First-principles data

| formula | system | functional | remark | result |
|---|---|---|---|---|
| C15 LaIr2 | r2SCAN structure | r2SCAN+SOC + Boltzmann transport with a constant mean free path | not checked against measurements | orbital MR (B ⊥ I, Bλ = 100 T nm, three-axis average) 2.2 %; orbital MR (B ⊥ I, Bλ = 1000 T nm, three-axis average) 63 %; orbital Δρ∥/ρ0 averaged over three axes at Bℓ = 100 T·nm 0.67 %; orbital Δρ∥/ρ0 averaged over three axes at Bℓ = 1000 T·nm 11 % |
| c-boron nitride | N_{i} center, charge 0, spin 1/2, about D2 symmetry, nucleus: B with 4 N at 1.55 to 1.56 Å, 6.03 Å from the atom with the most spin, mean of 4 alike | PBEsol on HSE06 geometries | - | isotropic ¹¹B hyperfine coupling constant 2.32 MHz; dipolar hyperfine coupling T of ¹¹B (A∥ = a_iso + 2T) 0.10 MHz; CQ(¹¹B) 0.07 MHz; spin density integrated over the atom's Voronoi cell 0.001 electrons |